With DFT (r2SCAN), we obtain for MgCuIn4 (space group I4/mcm) a formation energy of -0.1 eV/atom.
Calculations on Rb2LiPuBr6 (space group P21/c, #14) with r²SCAN+rVV10 yield a formation energy of -1.9 eV/atom.
With DFT (r2SCAN), we obtain for Tl2Cr2VSe6 (space group C2/m, #12) a formation energy of -0.8 eV/atom.
With r²SCAN+rVV10, we obtain for Rb2Ce2PaSe6 (space group C2/m, #12) a formation energy of -1.9 eV/atom.
Calculations on Ba3PdGa3 (space group Cmcm, #63) with DFT (r2SCAN) yield a formation energy of -0.5 eV/atom.
With DFT (r2SCAN), we obtain for MnFeZnN (space group R3m, #160) a formation energy of -0.2 eV/atom.
Calculations on Y5AuIn4 (space group P4/mmm, #123) with DFT (r2SCAN) yield a formation energy of -0.7 eV/atom.
With r²SCAN+rVV10, we obtain for BaLaAuTe3 (space group P21/m, #11) a formation energy of -1.5 eV/atom.
Calculations on Li2BaCoO4 (space group I-42m, #121) with r²SCAN+U yield a formation energy of -1.9 eV/atom.
Calculations on MnFeRuSi (space group F-43m, #216) with DFT (r2SCAN) yield a formation energy of -0.4 eV/atom.
With DFT (r2SCAN), we obtain for TiCuAu2 (space group Pmmm, #47) a formation energy of -0.3 eV/atom.
Calculations on Sc2AlGe2 (space group C2/m) with DFT (r2SCAN) yield a formation energy of -0.7 eV/atom.
With DFT (r2SCAN), we obtain for CuZn2IrO6 (space group P21/c) a formation energy of -1.0 eV/atom.
With r²SCAN+rVV10, we obtain for Ga2Nb3S6 (space group R32) a formation energy of -1.1 eV/atom.
Calculations on CoNi5Zn4 (space group P4/mmm) with DFT (r2SCAN) yield a formation energy of -0.2 eV/atom.
Calculations on LaMg4Pd2 (space group Cmmm, #65) with DFT (r2SCAN) yield a formation energy of -0.5 eV/atom.
Calculations on ZrCoIr2 (space group P4/mmm, #123) with DFT (r2SCAN) yield a formation energy of -0.6 eV/atom.
Calculations on NaPu(SO4)2 (space group I-4, #82) with DFT (r2SCAN) yield a formation energy of -2.1 eV/atom.
Calculations on C10H9N3OS (space group P-1, #2) with r²SCAN+rVV10 yield a formation energy of -0.1 eV/atom.
With DFT (r2SCAN), we obtain for Na4SnCl6 (space group Cmcm) a formation energy of -1.8 eV/atom.
With r²SCAN+rVV10, we obtain for Rb3LuP2 (space group Ibam, #72) a formation energy of -0.8 eV/atom.
With DFT (r2SCAN), we obtain for YSc5Pd4 (space group P4/mmm, #123) a formation energy of -0.7 eV/atom.
Calculations on PuZn2P2 (space group P-3m1) with DFT (r2SCAN) yield a formation energy of -0.8 eV/atom.
Calculations on HgPu2O2 (space group I4/mmm, #139) with DFT (r2SCAN) yield a formation energy of -2.4 eV/atom.
Calculations on LaYMg2 (space group P4/mmm) with DFT (r2SCAN) yield a formation energy of -0.1 eV/atom.
Calculations on UO2(H2AsO4)2·H2O (space group C2/c, #15) with r²SCAN+rVV10 yield a formation energy of -1.6 eV/atom.
With DFT (r2SCAN), we obtain for ScHfZnGa (space group P4mm, #99) a formation energy of -0.4 eV/atom.
With DFT (r2SCAN), we obtain for Pd15PtBi4 (space group P4/mmm) a formation energy of -0.2 eV/atom.
Calculations on RbBaRhH6 (space group F-43m, #216) with DFT (r2SCAN) yield a formation energy of -0.6 eV/atom.
With DFT (r2SCAN), we obtain for Hf3Sn (space group I4/mmm, #139) a formation energy of -0.3 eV/atom.
With DFT (r2SCAN), we obtain for YPd4ZnAl2 (space group R-3m, #166) a formation energy of -0.8 eV/atom.
With DFT (r2SCAN), we obtain for BaCaAg10 (space group Pmmm, #47) a formation energy of -0.2 eV/atom.